Calculated properties

| formula | space group | case | theory | remark | result |
|---|---|---|---|---|---|
| CsRbCdHgSb2 | P3m1 | neutral V_Rb center, 24 atoms per supercell, pure elements as reference | r²SCAN | - | formation energy 2.4 eV |
| HfNiGe | F-43m | neutral V_Ni center, 24 atoms per supercell, pure elements as reference | PBEsol | - | formation energy 1.7 eV |
| Ga4Se3S | Cm | sheet, 1 layer | r2SCAN+D4 | - | electron effective mass m* 0.28 m_0 |
| WMoS2Te2 | P2_1/m | I_S center (next to 3 W), site fraction 1/8 | PET-OMat-S (machine-learned potential) | doubtful: it includes the strain energy of another functional's geometry | ΔE_sub 0.8 eV |
| RhGa4 | P-421c | (001) surface, 13.0 Å film | optB86b-vdW | doubtful: it includes the strain energy of another functional's geometry | specific surface energy 1.2 J/m² |
| Hf4SbAsP2 | P-6m2 | (11-20) surface, 9.3 Å thick layer | PBEsol | - | specific surface energy 1.9 J/m² |
| Ag7Al3 | Pmm2 | (1 1 0) surface, 4.7 Å thick layer | PBEsol | - | workfunction 4.5 eV |
| Y3RhSi3 | P-1 | Ag substituting for Rh, 1 in 4 | PBEsol | - | density of states within about 0.4 eV of the Fermi energy 0.585 states/eV per atom |
| KZnP | P-6m2 | Hg_Zn center, x_Hg = 12.5% | r²SCAN | - | computed maximum bandgap in the neighbourhood of the Fermi energy 0.973 eV; computed HOMO-LUMO energy gap ΔEHL 0.973 eV |
| CuIn2S2Se2 | C2 | neutral V_Se center, 35 atoms per supercell, pure elements as reference | LDA | doubtful: it includes the strain energy of another functional's geometry | formation energy 1.0 eV |
| RbBaBr3 | Pmmn | (100) surface, 9.8 Å film | r²SCAN | - | computed minimum direct band gap 4.495 eV |
| EuIrSn2 | Cmcm | (001) surface, 11.2 Å film | r²SCAN | - | density of states within about 0.2 eV of the Fermi energy 0.898 states/eV per atom; spin polarisation near the Fermi level 44.67 %; maximum local spin moment 6.857 Bohr magnetons |
| Ti3Co2 | P4/mmm | (1 1 0) surface, 8.3 Å thick layer | PET-OMat-S (machine-learned potential) | - | specific surface energy 1.6 J/m² |
| SrLa2Ag | P4mm | Ba substituting for Sr, 1 in 8 | HSE06 | - | density of states within about 0.4 eV of the Fermi energy 1.025 states/eV per atom |
| Zr4InSiC2 | P-6m2 | (11-20) surface, 6.6 Å thick layer | PBEsol | - | specific surface energy 2.1 J/m² |
| HfTeSe4 | - | Cl_Se center (next to 2 Hf and 1 Te) in a sheet, site fraction 1/24 | AM05 | doubtful: it includes the strain energy of another functional's geometry | ΔE_sub -0.2 eV |